Simulation summary

gaseous Ni(PF3), name: (trifluorophosphine)nickel; ωB97M-V//ωB97X-D3(BJ); Ni 4s AO contribution to the excess-electron MO (optimized anion): 55 %; P 3s AO contribution to the excess-electron MO (optimized anion): 11 %; Ni 3d AO contribution to the excess-electron MO (optimized anion): 5 %; proportion of the added electron's orbital lying outside the occupied shells of the free atoms at the optimized anion geometry: 28 %; r.m.s. radius of the attached electron's orbital in the geometry-optimised anion: 2.3 angstrom
gaseous NiBr, name: nickel monobromide; ωB97M-V//ωB97X-D3(BJ) (remark: a ground state's spin is unsure); Ni 4s AO contribution to the excess-electron MO (optimized anion): 69 %; Br 4p AO contribution to the excess-electron MO (optimized anion): 12 %; proportion of the added electron's orbital lying outside the occupied shells of the free atoms at the optimized anion geometry: 15 %; r.m.s. radius of the attached electron's orbital in the geometry-optimised anion: 2.2 angstrom